{"compound": "N on C's site with added H near the interface of nitrided SiO2 on the polar faces of 4H-SiC", "system": "6.4 Å into 4H-SiC from interface 1, Si face (0001) of 4H-SiC against nitrided SiO2", "method": "DFT (r2SCAN)", "remark": "one site in one model; a metastable level in HSE06; the passivant doesn't stay bonded at the defect; its depth differs with its charge; the same calculation in HSE06 missed its lab check", "defect level (+2/+1) above EV of 4H-SiC [eV]": 1.44}